* ferroelectric orthorhombic hafnium oxide, vacant oxygen site neighboring a lanthanum-for-hafnium substitution, lowest-energy configuration for each charge state: DFT (r2SCAN) (remark: not checked against measurements) relaxation volume at charge -1, Fermi level at the top of the valence band 9.9 Å^3, relaxation volume in charge state -1 with the Fermi level at the conduction band minimum 8.2 Å^3, dE_f/dε_∥ ((001) biaxial strain, tension positive, charge state -1, EF = E_VBM) -184 meV/%, formation energy change per unit tensile strain under [100] uniaxial stress, q = -1, EF at the valence band maximum -33 meV/%
* hydroxylated anatase TiO2(001), with 4.7 terminal OH per nm², reaction O-H* + Zr(NMe2)4 → O-Zr(NMe2)3* + HNMe2 (first ligand exchange), 1.28 nm² cell: rev-vdW-DF2//r2SCAN+rVV10 (remark: r2SCAN+rVV10 missed its lab check on barriers; no saddle was found; other bonds change too) overall barrier height, largest energy difference between any state and a later, higher one, counting desorption 0.91 eV
* substitutional La on an Hf site near the amorphous HfO₂/amorphous InGaZn₄O₇ interface, interface 1, depth 0.8 Å into a-HfO₂, 5 oxygen neighbors: TASK (remark: one site in one model; involves a charge at which the stack's own anions bond to each other; the same calculation in HSE06 missed its lab check) (+1/-1) charge transition level above the VBM of amorphous InGaZn₄O₇ 0.72 eV
* bare (010) face of beta-Ga₂O₃, surface O atom (bonded to 2 Ga, and to Ga of the adsorbate; level with the adsorbate-free surface's top heavy atom) beside reacted GaMe3 (split into C2H6Ga (on O) and CH3 (on Ga)), adsorbate coverage of 0.73 per nm²: PBEsol ΔSCF on r2SCAN+rVV10 geometries (remark: its lab check passed, but had no case like this; the surface is metastable, as it has a lower form; other products may be lower) O 1s core ionization energy (relative to the vacuum level of the surface with no adsorbate, calibrated using one experimental peak) 536.34 eV, O 1s relative binding energy (substrate line set to zero) -0.08 eV
* titanium diboride in P6/mmm, AlB₂-type, (0001)[21̄1̄0] shear, other stress components relaxed: DFT (r2SCAN) G (small strain) 266 GPa
* ordered Hf₀.₅Zr₀.₅O₂ in Pc, lanthanum-for-hafnium substitution, polar orthorhombic phase, Hf and Zr in alternate (001) planes, charge +2, spin 3/2, about C1 symmetry, nucleus: Zr with 7 O at 2.03 to 2.28 Å, 8.26 Å from the atom with the most spin: hybrid DFT (HSE06) (remark: a lower, rearranged state exists; the defect's images may have set the spin's place; the isotropic part lacks core polarization) Zr-91 spin-dipolar hyperfine constant A_dip (A∥ = A_iso + 2A_dip) -1.84 MHz
* single O atom on free-standing monolayer 1H-WSe₂ with two Se vacancies, one per face, as close together as possible, at the transition state for permeation: r2SCAN+rVV10 (remark: bonds of the sheet break open) highest harmonic wavenumber of the guest with the sheet frozen 484 cm⁻¹, wavenumber of the guest's 2nd highest vibration in the harmonic approximation (sheet immobilised) 480 cm⁻¹, 3rd highest harmonic frequency of the guest with the sheet frozen, imaginary given as negative -185 cm⁻¹
* Si(100)-(2×1) slab with one NH₂ at the same end of every dimer in a row and one H at the opposite end, F atom (bonded to Si of the surface; one of 2 alike) of reacted XeF2 (split into Xe (with no bond to the surface) and 2 × F (on Si)), adsorbate coverage of 0.85 per nm²: HSE06 ΔSCF on r2SCAN+rVV10 geometries (remark: not checked against measurements; other products may be lower) F 1s core-level shift (CLS) from the line of F bound to Xe in gas-phase XeF₂ -1.41 eV